Q: What does rev-vdW-DF2 give for the reaction Ir(C2H4)2(Cp)* → Ir(C2H4)2* + (Cp)* on Ir(100) (remark: DFT didn't follow the whole path)?
A: The Ir-C distance in the transition state (breaking bond) is 2.59 Å, the magnitude of the transition state's imaginary frequency (rigid slab) is 36 cm-1, the net Bader charge on the adsorbate in the transition state is 0.12 e and the zero-point correction to the forward barrier is -0.03 eV.